[revTPSS] PdPt₃Sn₄ [Pm] (remark: doubtful: it includes the strain energy of another functional's geometry): enthalpy of mixing ΔH_mix from the Pnma end members PdSn and PtSn = -7.066 meV per atom